First-principles data

Compound	Method	Remark	Work function of the separated electrode [eV]	Unrelaxed interfacial separation energy per unit area [J/m2]
a-Al2O3 covered by W3Ti	r2SCAN meta-GGA	a learned potential made the glass	3.867	3.014